[LDA] fcc Cu Σ5 (210)[001] symmetric tilt grain boundary with Mn segregant, substitutional solute on the Cu site, 3.5 atoms nm⁻²: manganese solute magnetic moment = 3.70 μ_B
[PBEsol] ZrO2:(Y,Ta) in the polar Pca2₁ phase, on 12.5% and 12.5% of cation sites respectively, 0 GPa, Zr24Y4Ta4O64 quasirandom supercell, single configuration (remark: not checked against measurements): lattice parameter a = 5.264 Å, b-axis lattice constant = 5.065 Å, unit-cell edge c = 5.089 Å
[r2SCAN] amorphous In-Ga-Zn oxide (In:Ga:Zn = 1:3:6), O atom (bonded to 1 In and 3 Zn; to 1 In and 2 Zn without the defect; 2.60 Å from the defect) at an O vacancy holding one H (charge -1; as H on metal; the missing O was bonded to 1 Ga and 2 Zn; nearest metals Ga at 1.5 Å, Zn at 1.7 Å, Zn at 1.8 Å, Zn at 2.7 Å and Ga at 3.3 Å) (remark: not checked against measurements; a learned potential made the glass; metals trap two of the electrons, and in HSE06 such forms are almost never as stable as charge +1; without the cell's charged background, about 0.2 eV higher per unit of positive charge; with the core hole its sign may differ): O 1s XPS binding energy shift (initial-state approximation) referenced to the mean of all O sites in the defect-free film = -0.01 eV, initial-state contribution to the O 1s binding energy shift, referenced to the same atom with no defect present = -0.22 eV
[r2SCAN+rVV10] pristine ruthenium (0001) substrate, surface Ru atom (bonded to 9 Ru, and to Mo of the adsorbate; 0.1 Å below the adsorbate-free surface's top heavy atom) beside the adsorbed product of the step MoOCl4 → MoOCl3* + Cl*, adsorbed at a surface density of 0.99 × 10¹⁴ per cm² (remark: the product may have lower forms): shortest Ru–Ru bond length = 2.52 Å, largest bond length d(Ru–Ru) = 2.79 Å, Ru–Mo(ads) bond length = 2.38 Å
[r2SCAN-D4/SMD//B3LYP-D4 with no outer waters] aqueous conversion of [Cu(C3H3O4)(H2O)2] (distorted T-shaped, singlet, ligand bound by 1 carboxyl O, protonated at carboxyl O) to [Cu(C3H3O4)(H2O)3] (tetrahedral, singlet, ligand bound by 1 carboxyl O, protonated at carboxyl O), balanced by liquid water; ligand, in any protonation state: malonate (remark: not checked against measurements): ΔG°(25 °C) = 9.6 kJ mol⁻¹
[PBE0-D3(BJ)//ωB97X-D3(BJ)] gas-phase dissociative electron attachment e⁻ + MoMe(CO)3 → Mo(CO)3⁻ + CH3 (remark: not checked against measurements): thermochemical reaction threshold ΔE(0 K) = 0.39 eV
[a mean-field microkinetic model on optB88-vdW//rev-vdW-DF2 (worse than guessing on published processes)] thermal ALD of Al3Sc on Al/Sc-terminated Al3Sc(111) from Sc(MeCp)3, then Al(N(CH3)2)3, then H2, doses: 10 Pa for 2 s then 100 Pa for 10 s then 100 Pa for 10 s, with 5 s purges (remark: this model missed its lab check; growth from the precursor alone may be false; the precursor already loosens a ligand as it lands; the model has no sink for the precursor's carbon, so any that stays limits growth; saturation is unsure, as dense layers rebuild the surface; no growth of Al3Sc, with solid C favoured; that may be false, as this functional puts deposition too far uphill): net Al gain per ALD cycle at a substrate temperature of 200 °C = 0.00 atoms/nm², net Sc gain per ALD cycle at a substrate temperature of 200 °C = 0.00 atoms/nm²
[rev-vdW-DF2] SiH4* → SiH3* + H* on Mo(110) precovered with 10.7 O/nm², surface cell area 1.12 nm² (remark: this method missed its lab check on clean surfaces' barriers; the layer has a lower arrangement that the search missed; any barrier to entering the layer is left out): transition-state energy referenced to the vapour-phase reactant = -0.22 eV
[HSE06] SiO2 on Si0.75Ge0.25(001) strained to Si, Si atom (bonded to 3 O at 1.63 to 1.65 Å and 1 Si at 2.47 Å; 1.4 Å from the defect's centre; 5.9 Å into the amorphous SiO2 from the interface) at an O vacancy (charge 0; 5.6 Å into the amorphous SiO2 from the interface) in a stack (remark: one small model of the interface; the alloy is an ordered stand-in): ground-state intrinsic atomic orbital charge q_IAO of Si = 1.39 e
[HSE06 (partly with r2SCAN force constants) + T-matrix and Boltzmann transport] diamond cubic Si [Fd-3m], F on Si's site, neutral, 1 unpaired electron, F relaxed off the site, like an interstitial beside a vacancy, 1e20 defects/cm³ (remark: the same calculation in r2SCAN missed its lab check; leaves out scattering by the defect's spin or reorientation; rough, as its spin state depends on the k-points; rough, as an atom is too loosely held to be harmonic): lattice thermal conductivity reduction at 300 K = 71 %, excess thermal resistivity at 300 K = 14 m K/kW
[LC-ωPBE-D3(BJ)/SMD//B3LYP-D4] aqueous Si–N cleavage of the Si(NH2)2F-NHSiH3 cluster model of SiN_x with water as the reactant and H2SO4 as the promoter, 3 more waters included explicitly, 1 mol dm⁻³ etchant with its components already associated, proceeds associatively (remark: this method missed its lab check; in ωB97M-V/SMD it lies below a neighboring minimum, so is no barrier from that side): activation free energy from the separated reactants to the first transition state (Si–O bond formation) at 25 °C = -0.7 kJ mol⁻¹, G(TS4) − G(separated reactants) for H transfer at 25 °C = -80.0 kJ mol⁻¹, Gibbs energy of the eighth transition state relative to the separated reactants (H transfer, 25 °C) = -111.6 kJ/mol
[scalar-relativistic ωB97M-V] an isolated pair of neutral P and Sr atoms, lowest electronic state found, relative to the separate atoms (remark: not checked against measurements): potential energy of interaction with the atoms 1.8 Å apart = 4.436 eV, potential energy of interaction with the atoms 2 Å apart = 1.304 eV, potential energy of interaction with the atoms 2.2 Å apart = -0.170 eV, potential energy of interaction with the atoms 2.4 Å apart = -0.762 eV